DFT results

Ag2GaBO4 (space group No. 82) by DFT-r2SCAN => lattice thermal conductivity along a at 300 K by the Boltzmann equation in r2SCAN 1.60 W/(m K), lattice thermal conductivity along b at 300 K by the Boltzmann equation in r2SCAN 1.60 W/(m K), lattice thermal conductivity along c at 300 K by the Boltzmann equation in r2SCAN 1.22 W/(m K), free path beyond which half of the heat is carried at 300 K by the Boltzmann equation in r2SCAN 4.4 nm, mean lattice thermal conductivity with one isotope of each element at 300 K by the Boltzmann equation in r2SCAN 1.48 W/(m K), share of the heat-carrying phonons' scattering that is by four-phonon collisions at 300 K by the Boltzmann equation in r2SCAN 31.6 %